First-principles data

Formula; Space group; Case; Functional; Remark; Result
LaPdPtGa2; P4/nmm; (102) surface plane; r²SCAN; -; surface energy σ 1.24 J/m²
K2C3O3N3H; Cmcm; -; r²SCAN; -; net spin moment 0.00 μ_B/atom
Sc4Ni3Sn4; R3; -; r²SCAN; -; "mass density 6.09 g cm⁻³; E_hull (compound itself excluded from the hull) 305 meV atom⁻¹; cohesive energy Ec 4.27 eV per atom; density of states at the Fermi energy 0.61 per eV per atom"
MnGaB; Cmmm; -; r²SCAN; -; "largest site-resolved magnetic moment 2.45 μ_B; μ_0M_s 0.00 T; abs((N_↑ − N_↓)/(N_↑ + N_↓)) at EF 0.00 %; energy advantage of parallel spin alignment over the best alternative arrangement -8 meV per magnetic atom"
BaAl4; I4/mmm; -; r²SCAN; -; net spin moment 0.00 μ_B/atom
NaBeP; P6_3/mmc; -; a learned potential, harmonic, on a structure that the potential relaxed and DFT didn't; -; "lowest zone-center optical phonon frequency (MLIP, imaginary shown as negative) 106 cm^-1; ω_max(Γ) (MLIP, no LO-TO splitting) 661 cm^-1; lowest phonon frequency at cell-doubling wavevectors from a machine-learning potential (negative if imaginary) 63 cm^-1; most negative phonon frequency (MLIP, 0 if no imaginary modes) 0 cm^-1; phonon ω_max (MLIP) 720 cm^-1; mean phonon frequency ⟨ω⟩ (MLIP) 313 cm^-1"
ErMg3Ni8; R3m; -; r²SCAN; -; incompressibility 138 GPa
Ca2BN2Cl; Pnma; (100) surface plane; r²SCAN; -; ionization energy 4.79 eV
Sr2LaIrO6; R-3; -; r²SCAN; -; net spin moment 0.20 μ_B/atom
Mn4Co8Ga3Ge; R-3m; -; r²SCAN; the magnetic order is undecided; net spin moment 1.13 μ_B/atom
Sn3Se4; R-3m; -; optB86b-vdW; -; "mass density 5.98 g cm⁻³; E_hull (compound itself excluded from the hull) 12 meV atom⁻¹; density of states at the Fermi energy 0.48 per eV per atom"
LiLaRh2As2; P-3m1; -; r²SCAN; -; net spin moment 0.00 μ_B/atom